| crystal | space group | case | experiment | theory | remark | result |
|---|---|---|---|---|---|---|
| Ca$_2$AgGa$_5$ | Cmcm, No. 63 | - | - | HSE06 hybrid DFT | doubtful: it includes the strain energy of another functional's geometry | heat of formation -0.4 eV/atom |
| Ca$_2$SnO$_4$ | Pbam, No. 55 | Te substituting for Sn, 1-in-8 replacement | undoped Ca2SnO4 (Pbam): band gap 5.05 eV | HSE12 | - | calculated max. energy gap near E$_F$ 2.942 eV; calculated energy gap between occupied and unoccupied states 2.942 eV |